Computed values

Mo3Si(110) surface reaction MoOCl* → MoO* + Cl* (Si-terminated slab, 14.8 at./nm² of preadsorbed Si), simulation cell of 1.35 nm² in the surface plane / rev-vdW-DF2 (remark: the layer has a lower arrangement that the search missed; the surface itself rearranges) / Mo-Cl bond length in the transition state (breaking bond) 3.21 Å / rigid-slab imaginary frequency at the first-order saddle point, given as a positive number 35 cm⁻¹ / net QTAIM charge on the adsorbate in the transition state -1.57 e / ΔZPE‡ (forward) 0.00 eV
surface reaction MoOCl4_ads → MoOCl3_ads + Cl_ads on Mo(321) with 7.2 × 10¹⁴ cm⁻² of preadsorbed Cl, simulation cell of 1.11 nm² in the surface plane / rev-vdW-DF2 (remark: the saddle has no imaginary mode on a rigid slab; the layer rearranges into a higher form than its reference, and a lower one may exist) / Mo-Cl bond length in the transition state (breaking bond) 3.36 Å / net QTAIM charge on the adsorbate in the transition state -2.03 e / ΔZPE‡ (forward) -0.03 eV